First-principles data

HSE predicts that the (100) surface of NbPtPd4 in Cmmm (7.8 Å film) (remark: doubtful: it includes the strain energy of another functional's geometry) has a specific surface energy of 1.91 J m-2.